Computed values

Compound; Case; Method; Remark; Stable charge state at the VBM of 4H-SiC [e]; Stable charge state at the CBM of 4H-SiC [e]
a C vacancy near the interface of SiO2 on the polar faces of 4H-SiC; 0.6 Å into the 4H-SiC from interface 2, the C face, (000-1), of 4H-SiC against SiO2, at a site bonded to 4 Si; DFT-r2SCAN; "one site in one model; shallow levels aren't counted; the defect moves or rebonds away from this site"; 2; -1